{"compound": "Ir1 O1 Sn1 Ti6", "space_group": "#31", "method": "PBEsol", "magnetic moment per atom [Bohr magnetons per atom]": 0.00}
{"compound": "Ba1 O6 Pb1 Ti2(110) surface", "space_group": "#107", "method": "r²SCAN", "γ_surf [J/m2]": 0.94}
{"compound": "TlS2", "space_group": "I4/mcm", "system": "temperature: 700, phases: crystal", "method": "r²SCAN+rVV10", "crystal volume V at T = 700 K from ab initio MD [Å³/atom]": 25.55}
{"compound": "Ti2Mo2Al", "space_group": "R-3m", "method": "r²SCAN", "E_f [eV/atom]": -0.16}
{"compound": "AlVN2", "space_group": "P63/mmc", "system": "(20-21) surface", "method": "r²SCAN", "remark": "may be polar", "γ_surf [J/m2]": 2.66}
{"compound": "Nd1 O4 Ta1", "space_group": "#3", "method": "HSE06", "remark": "4f levels left out", "calculated band gap [eV]": 5.97}
{"compound": "Bi1 La2 Sb1", "space_group": "#123", "method": "r²SCAN", "K_0 [GPa]": 53}
{"compound": "Ni1 Pt2 Ta1", "space_group": "#59", "system": "neutral missing Ni atom, Ni-rich limit", "method": "r²SCAN", "E_form [eV]": 0.98}
{"compound": "As1 O6 Pt1 Y1(10-12) surface", "space_group": "#163", "system": "on: cation", "method": "r²SCAN", "remark": "with the H2O split", "cation-site H2O adsorption energy [eV]": -2.14, "ΔΔE_ads(H2O − NH3) at a metal/metalloid ion site [eV]": 0.27}
{"compound": "Ba1 C3 Sr1", "space_group": "#2", "method": "r²SCAN", "calculated min. direct gap [eV]": 0.63}
{"compound": "S5 Se2 Y5", "space_group": "#12", "method": "PBEsol", "elastic shear modulus [GPa]": 39, "tensile modulus [GPa]": 101}
{"compound": "Ba2TaGaAs4", "space_group": "I-4", "system": "(100) surface", "method": "r²SCAN", "γ_surf [J/m2]": 0.43}
{"compound": "TlCrGeSeS3", "space_group": "R-3", "system": "elements: metals", "method": "r²SCAN", "remark": "relaxed again into space group P-1", "minimum anti-site pair energy [eV]": 1.88}
{"compound": "Au2 Pd1", "space_group": "#164", "method": "r²SCAN", "magnetic moment per atom [Bohr magnetons per atom]": 0.00}
{"compound": "HfGe2", "space_group": "P4/nmm", "system": "(113) surface", "method": "r²SCAN", "γ_surf [J/m2]": 1.02}
{"compound": "PbHfO3", "space_group": "R3c", "system": "(11-20) surface", "method": "r²SCAN", "γ_surf [J/m2]": 1.29}
{"compound": "Al1 Re5 V3 W1(101) surface", "space_group": "#139", "method": "LDA", "γ_surf [J/m2]": 3.58}
{"compound": "Re3MnGa2Al2Si4", "space_group": "P4mm", "method": "r²SCAN", "elastic shear modulus [GPa]": 163, "tensile modulus [GPa]": 389}
{"compound": "C3 Ta1 Ti2", "space_group": "#129", "method": "r²SCAN", "E_f [eV/atom]": -0.92}
{"compound": "Ba3MgO4", "space_group": "R-3c", "method": "r²SCAN", "static dielectric constant": 28.8}
{"compound": "Be1 Mo1 O4", "space_group": "#82", "system": "Tc-for-Mo substitution", "method": "the study of a defect in HSE06 (with r²SCAN+rVV10's lattice and size correction)", "impurity donor depth below the bottom of the conduction band with the HSE06 hybrid functional [eV]": 2.91, "acceptor transition level of the defect above the valence band maximum (HSE06) [eV]": 4.72, "HSE06 depth of the defect's deepest level from the nearer band edge [eV]": 2.90}
{"compound": "As1 C3 Nb2 Zr2", "space_group": "#194", "method": "r²SCAN", "elastic shear modulus [GPa]": 109, "tensile modulus [GPa]": 279}
{"compound": "Cu1 K1 P1 Rb1", "space_group": "#57", "method": "r²SCAN+rVV10", "K_0 [GPa]": 26}
{"compound": "Bi1 O6 Sr1 V1 Zn1(100) surface", "space_group": "#62", "method": "r²SCAN", "γ_surf [J/m2]": 0.67}